With HSE06 + spin-orbit coupling, we obtain for the GaAs₀.₅Sb₀.₅/In₀.₅₆₂₅Al₀.₄₃₇₅As heterojunction grown on GaAs₀.₅Sb₀.₅(110) an electron barrier from the first layer into the second of -0.044 eV, a hole barrier from the first layer into the second of 0.608 eV, a calculated first layer's gap of 0.739 eV and a calculated second layer's gap of 1.303 eV.